Computed values

[GGA-PBEsol] rhombohedral RuLaGe₂ (R3̄m, No. 166): formation enthalpy = -0.6 eV per atom
[WC] InGaAsBi (I212121): formation enthalpy = -0.1 eV per atom